* cleavage by aqueous HCl of the Hf–N bond in a Hf(OH)₃-NHHf(OH)₃ cluster modeling the oxidized surface of hafnium nitride, pathway with the new ligand coordinating to the metal first, 3 additional explicit waters, preformed etchant complex at 1 mol/L: PBE0-D3(BJ)/SMD//B3LYP-D4 (remark: this method missed its lab check; the metal has fewer neighbors than in many solids, so may react far more easily than its film; the metal may hold too few waters; ωB97M-V's barriers on metals are below measured ones; forms with a further bridge, which can be much lower, were left out) ΔG‡(25 °C, largest rise from reactants or any earlier minimum) 56.9 kJ/mol, base-10 logarithm of the per-bond Eyring rate in s⁻¹ at 25 °C and a pre-associated etchant concentration of 1 mol L⁻¹ 2.8